Simulation summary

* one hydrogen atom introduced into the amorphous WN structure, arithmetic mean over the sampled cells, lowest-energy position: r²SCAN (remark: a learned potential made the glass) distance from H to the nearest host atom 1.03 Å, coordination number of H 1
* one hydrogen atom introduced into the amorphous WSi2 structure, arithmetic mean over the sampled cells, lowest-energy position: r²SCAN (remark: a learned potential made the glass) distance from H to the nearest host atom 1.79 Å, coordination number of H 1.7
* one hydrogen atom introduced into the amorphous Ti35Al15N50 structure, mean over cells, at the highest saddle of the easiest endless path: r²SCAN (remark: a learned potential made the glass) distance from H to the nearest host atom 1.57 Å, coordination number of H 2.7